Simulation summary

r²SCAN+D3(BJ) run on InBi2Sb3Te9 in P3m1, neutral vacancy on the tellurium sublattice (site 4 of 9), 45 atoms per supercell finished: average nearest-neighbor outward relaxation at the defect site = -0.151 Å, maximum host-atom displacement = 0.442 Å
DFT (r2SCAN) run on AlCuFeTi in F-43m, neutral copper antisite on the iron site, 32 atoms per supercell finished: average nearest-neighbor outward relaxation at the defect site = 0.037 Å, maximum host-atom displacement = 0.057 Å